Crystal  System  Theory  Remark  Result
amorphous indium gallium zinc oxide with an atomic ratio of In:Ga:Zn = 3:2:1  O atom (neighbours Ga at 1.89 Å (which has 4 O), In at 2.10 Å (5 O), In at 2.13 Å (4 O); 2.52 Å from the defect) at interstitial H (charge -1; as H on metal; nearest metals Zn at 1.8 Å, In at 1.9 Å, Ga at 2.9 Å, Zn at 3.1 Å and In at 3.1 Å)  HSE06 ΔSCF on r2SCAN geometries  not checked against measurements; a learned potential made the glass; usually not the lowest form at this charge; without the cell's charged background, about 0.2 eV higher per unit of positive charge  EB(O 1s) − ⟨EB(O 1s, defect-free film)⟩ -0.26 eV
hydroxyl-covered monoclinic HfO2(-111) with OH densities of 2.3 nm⁻² (terminal) and 2.3 nm⁻² (bridging)  O atom (in C9H24HfN3O3; bonded to O and C, and to Hf of the surface) of the adsorbed product of the step O-Hf(NEtMe)3* + O3 → O-Hf(NEtMe)2(NMeCHMe-OOOH)* (earlier: Hf(NEtMe)4 binds at O-H and loses NEtMe as HNEtMe), adsorption density 0.76 nm⁻²  HSE06 ΔSCF on r2SCAN+rVV10 geometries  not checked against measurements; the product may have lower forms; less sure, as electrons probably drifted into a level that the hole pulls down  ΔBE(O 1s) vs. O bonded to O in O3(g) -3.15 eV
hydroxylated α-Al2O3(0001) slab carrying 15.3 bridging OH groups per square nanometer of surface  O atom (in AlHO; bonded to H and Al) of the adsorbed product of the step (O)2AlMe* + H2O → (O)2Al(OH)* + CH4 (earlier: AlMe3 monomer binds at O-H and loses Me as CH4, then the grafted group loses Me as CH4 to another O-H), adsorption density 0.73 nm⁻²  r2SCAN ΔSCF on r2SCAN+rVV10 geometries  not checked against measurements; the product may have lower forms  ΔBE(O 1s) vs. gas-phase H2O (reference O bonded to 2 H) -3.72 eV; O 1s initial-state shift vs. O bound to 2 H in H2O(g) -1.74 eV; screening contribution to the O 1s binding energy shift with respect to O bound to 2 H atoms in gaseous H2O -1.98 eV
a-InGaZnO4 at a low density of 5.53 g/cm³  O atom (neighbours Ga at 1.84 Å (which has 4 O), Zn at 1.96 Å (4 O), In at 2.16 Å (5 O), Zn at 2.18 Å (5 O)), defect-free, melt-quenched sample 6  HSE06 ΔSCF on r2SCAN geometries  not checked against measurements; a learned potential made the glass  EB(O 1s) − ⟨EB(O 1s, defect-free film)⟩ 0.24 eV
amorphous In-Zn oxide (In:Zn = 2:1)  O atom (neighbours In at 2.14 Å (which has 5 O), In at 2.19 Å (5 O), In at 2.24 Å (6 O), In at 2.28 Å (6 O)), defect-free, quenched sample 1  r2SCAN ΔSCF  not checked against measurements; a learned potential made the glass  EB(O 1s) − ⟨EB(O 1s, defect-free film)⟩ 0.07 eV
indium gallium oxide (amorphous, 3 In per 1 Ga)  O atom (neighbours Ga at 1.82 Å (which has 4 O), In at 2.14 Å (5 O), In at 2.19 Å (5 O)), defect-free, melt-quenched sample 3  LAK ΔSCF on r2SCAN geometries  not checked against measurements; a learned potential made the glass  EB(O 1s) − ⟨EB(O 1s, defect-free film)⟩ 0.20 eV
a-SiO2-coated a-InGaZnO4 (model structure 2)  O atom (bonded to 1 H at 0.97 Å, 2 Ga at 1.87 to 2.27 Å and 1 Zn at 2.17 Å; bonded to the added H; 5.0 Å into the amorphous InGaZnO4 from the interface) at interstitial H (charge +1; 5.0 Å into the amorphous InGaZnO4 from the interface) in a stack  HSE06 ΔSCF  atoms' shifts narrowly missed their lab check; one small model of the interface; includes a wider rearrangement of the stack  ΔBE(O 1s) vs. the interior mean of defect-free amorphous InGaZnO4 1.76 eV
Al-doped HfO2/SiO2 dielectric stack on the (001) surface of silicon  O atom (bonded to 2 Si at 1.61 to 1.62 Å with an angle of 132°; 2.9 Å into the amorphous SiO2 from the Si/SiO2 interface at the channel's upper face) in a stack  r2SCAN ΔSCF on HSE06 geometries  atoms' shifts narrowly missed their lab check; one small model of the interface  O 1s core-level shift relative to the mean binding energy inside the amorphous SiO2 on the channel's top face -0.05 eV
pristine (010) facet of Pnma NiSi (smallest lattice constant b)  O atom (bonded to H and O, and to Si of the surface) of intact adsorbed H2O2, adsorption density 0.89 nm⁻²  RPBE ΔSCF on r2SCAN+rVV10 geometries  not checked against measurements; the thin slab distorts; the surface is metastable, as it has a lower form; at best metastable, as a reacted form is lower  O 1s binding energy plus the adsorbate-free surface's work function, minus the 1s binding energy of O bonded to H and O in gas-phase H2O2 -2.82 eV
0.5 ML O(3-fold hollow)/Mo(110)-(2×1)  O atom (in C2F3O2; bonded to C, and to 3 Mo of the surface) of reacted CF3COOH (split into C2F3O2 (on Mo) and H (on Mo)), adsorption density 0.89 nm⁻²  RPBE ΔSCF on r2SCAN+rVV10 geometries  not checked against measurements; other products may be lower  O 1s BE shift (after adding the work function of the surface without adsorbates, reference: O attached to C in CF3COOH vapor) -2.11 eV
amorphous HfO2 on monolayer MoS2  O atom (bonded to 1 H at 0.98 Å and 2 Hf at 2.11 to 2.12 Å; bonded to the added H; 6.4 Å into the amorphous HfO2 from the interface) at interstitial H (charge +1; 5.9 Å into the amorphous HfO2 from the interface) in a stack  r2SCAN ΔSCF on HSE06+D3(BJ) geometries  atoms' shifts narrowly missed their lab check; one small model of the interface  ΔBE(O 1s) vs. the interior mean of defect-free amorphous HfO2 1.67 eV
dried amorphous SiO2 substrate with exposed, strained silicon sites and 1.4 × 10¹⁴ free OH groups per cm²  O atom (in C2F3O2; bonded to C) of reacted CF3COOH (split into C2F3O2 (on Si) and H (on O)), adsorption density 0.69 nm⁻²  r2SCAN ΔSCF on r2SCAN+rVV10 geometries  not checked against measurements; one small patch, and a learned potential made the glass; the surface is metastable, as it has a lower form; other products may be lower  chemical shift ΔEb of the oxygen 1s binding energy relative to oxygen bonded to carbon in CF3COOH vapour -0.61 eV; initial-state contribution to the O 1s core-level shift relative to O bonded to C in gas-phase CF3COOH 0.37 eV; electronic relaxation part of the oxygen 1s XPS shift, referenced to O attached to C in CF3COOH vapour -0.98 eV